With RPBE ΔSCF on r2SCAN+rVV10 geometries, we obtain for a surface Ti atom (bonded to H and 8 Si, and to C of the adsorbate; level with the adsorbate-free surface's top heavy atom; one of 2 alike) beside intact adsorbed GaEt3 on pristine C54 TiSi2(001) (coverage 0.64 per nm²) (remark: its lab check passed, but had no case like this; the thin slab distorts; the surface is metastable, as it has a lower form; its calibration, in a metal, may not carry over; at best metastable, as a reacted form is lower) a core-level Ti 2p3/2 binding energy (from the Fermi level, calibrated to one measured line) of 453.83 eV.